{"formula": "Nb3MoRu2", "case": "(010) film, about 13 Å thick ({110} on the underlying cubic axes), with Ir for the outermost Ru", "xc": "HSE06", "mean density of states in a window of roughly ±0.2 eV centred on EF [states/eV per atom]": 0.370}